- bare α-Al2O3(0001), surface Al atom (bonded to 3 O, and to Cl of the adsorbate; 0.4 Å above the adsorbate-free surface's top heavy atom; one of 3 alike) beside intact adsorbed TiCl4, coverage 0.73 per nm²: PBEsol ΔSCF on r²SCAN+rVV10 geometries (remark: its lab check passed, but had no case like this; partly dissociated, with a bond stretched by over 18%) Al 2p3/2 binding energy shift relative to the substrate peak 0.41 eV